Calculated properties

| crystal | system | functional | remark | fraction of sites where charge state +1 has the lowest formation energy [%] | fraction of sites where charge state -1 has the lowest formation energy [%] |
|---|---|---|---|---|---|
| single H atom trapped in an O vacancy in amorphous InGaZnO<sub>4</sub>, cooled at 3 K/ps | 22 potential electron traps sampled, Fermi level at the conduction band bottom | DD-PBE0 | a learned potential made the glass; not checked against measurements | 91 | 9 |